First-principles data

CsNaCd8Bi6 (Pmmm) | PBE | maximum first-shell Cs–neighbour separation r_max 4.907 angstrom
WO2, sheet | PBE | theoretical E_gap 1.38 eV
Al2GaInO6 (R3), +3% [11-20] uniaxial strain | PBEsol | strain energy per atom 7.921 meV per atom | axial stress under uniaxial loading (tensile positive) 8.938 GPa
Mo2WN3 (C2/m) | LDA (remark: doubtful: it includes the strain energy of another functional's geometry) | E_form -0.98 eV/atom
Ba3Si (P63/mcm) | LDA | theoretical E_gap 0.00 eV
GaScAlN3 (I4mm) | PET-OMat-S (machine-learned potential) | volume per atom 10.0 A^3/atom
SbVC2, sheet, +2.4% biaxial strain in its plane | optB88-vdW | theoretical E_gap 0.56 eV
GaBP2 (R3m) | HSEsol | theoretical E_gap 1.10 eV
Ag3As (P63cm), (0001)-plane biaxial strain: +4.5%, cell clamped out of plane | PET-OMAD-S (machine-learned potential) | strain energy per atom 38.01 meV per atom | half-trace of the in-plane stress tensor (compression negative) 6.717 GPa
Au2SbAsO8 (C2) | MACE-MPA-0 (machine-learned potential) | E_form -0.85 eV/atom
CaCl2, sheet, +3% uniaxial strain in its plane, at right angles to a shortest lattice vector, other dimensions held | PBEsol (remark: doubtful) | orientationally averaged effective hole mass (harmonic average) 3.230 m_0
Cu5Ni2 (R-3m) | SevenNet-0 (machine-learned potential) (remark: without LO-TO splitting) | top zone-centre optical mode 235 cm⁻¹